Computed values

compound, case, theory, remark, result
Ge(100)-(2×1)-H with singly H-terminated dimer atoms, "reaction Ge-H* + Ti(OiPr)4 → Ge-OiPr* + TiH(OiPr)3 (ligand's swap with surface hydrogen), in-plane supercell area 1.28 nm²", r2SCAN+rVV10, not checked against measurements; crowded by its periodic images, activation barrier (from the adsorbed state) 1.27 eV; transition-state energy (relative to the separated reactants) 0.49 eV; reverse barrier (from the adsorbed products) 0.10 eV
amorphous Ga-Zn-O with Ga:Zn = 5:1, "Zn atom (bonded to 4 O; 3.80 Å from the defect) at an O vacancy holding one H (charge +1; as H on metal; the missing O was bonded to 3 Ga; nearest metals Ga at 1.7 Å, Ga at 2.3 Å, Ga at 2.5 Å, Ga at 2.9 Å and Ga at 3.3 Å)", HSE06 on r2SCAN geometries, "such values missed their lab check; a learned potential made the glass; the sign means little, as η is near 1", quadrupole coupling C_Q of ⁶⁷Zn 15.5 MHz
gaseous Hf(NMe2)3(O2CH)⁻, "doublet, anion of: tris(dimethylamido)(formato)hafnium", ωB97X-D3(BJ), the ion is at best metastable, smallest N-Hf-O angle 87 degrees; largest N-Hf-O angle 145 degrees; O-Hf-O angle 64 degrees
the reaction Ti(CH3)Cl3* → TiCl3* + CH3* on Si-terminated C54-TiSi2(111) precovered with 10.3 Cl per nm², 1.36 nm² cell, harmonic transition-state theory on r2SCAN+rVV10//rev-vdW-DF2, "the same calculation in rev-vdW-DF2 missed its lab check on clean surfaces' barriers; the layer has a lower arrangement that the search missed; the surface itself rearranges; counts from the reactant's rearranged layer; may include a further rebuilding of the surface; may be too fast, as any rise to the separated fragments isn't counted", "log10 of the reaction probability per collision from the gas (300 °C, if the layer doesn't block it) -11.6"
clean amorphous Al2O3 surface, "Ga atom (bonded to 2 C, and to O of the surface) of intact adsorbed GaMe3, areal coverage of 0.90 per square nanometer", r2SCAN ΔSCF on r2SCAN+rVV10 geometries, "its lab check passed, but had no case like this; one small patch, and a learned potential made the glass; partly dissociated, with a bond stretched by over 18%; its calibration, in a metal, may not carry over; at best metastable, as a reacted form is lower", "core-level Ga 2p3/2 binding energy (from the vacuum level of the adsorbate-free surface, calibrated to one measured line) 1123.28 eV"
"fluorinated m-ZrO2(-111), F areal density 18.0 × 10¹⁴ cm⁻²", "reaction Zr(NH2)4* → Zr vacancy + Zr(NH2)4(g) at a top Zr atom (originally bonded to 6 F; already out on the surface, 6.4 Å from its lattice site), rebuilt surface structure, A_cell = 1.33 nm²", HSE06-D3(BJ)//r2SCAN+rVV10, "not checked against measurements; a state may be metastable; includes a rearrangement of the surface; the surface has many rebuilt forms, and lower ones may exist; the surface is metastable, as it has a lower form", desorption energy of the etch product 4.72 eV
"β-Si3N4(0001) surface with NH2 and NH densities of 6.0 and 6.0 per nm², after 5.3 HF per nm² were adsorbed", "removal of one surface atom as SiF4(g), 1.50 nm² slab cell", r2SCAN+rVV10, not checked against measurements; an upper bound, "removal energy (at the easiest site found, with any ligands taken from the surface) 7.15 eV"
monoclinic HfO2, "vacancy–vacancy complex (V_O–V_O), 3-fold Hf-coordinated O site (mean distance 2.08 Å) and 3-fold Hf-coordinated O site (mean distance 2.08 Å), total magnetic moment 1 μB for q = +3 and 0 μB for q = +2", DFT (r2SCAN), "the pair isn't bound at some charges; from an extrapolated curve; such barriers missed their lab check, and real ones can be far lower", classical capture barrier from the configuration-coordinate curves (electron capture at charge +3) 0.35 eV